DFT results

formula	symmetry	theory	AMSET electron drift mobility at T = 900 K [cm² V⁻¹ s⁻¹]	n-type PF_max at 900 K calculated with AMSET [μW/(cm K²)]	thermoelectric power from AMSET for 10¹⁹ electrons/cm³ at 900 K [μV/K]	peak n-type ZT at 900 K with an assumed lattice thermal conductivity	AMSET electron mobility along the second-best axis at 900 K [cm² V⁻¹ s⁻¹]	intrinsic electron–polar-phonon scattering rate at 900 K [per ps]
calcium bismuth oxide CaBi<sub>2</sub>O<sub>6</sub>	P-31m	AMSET without the carriers' screening of phonons (r2SCAN's bands fitted to HSE06's, with spin-orbit coupling)	10	2.4	-308	0.18	10	411.5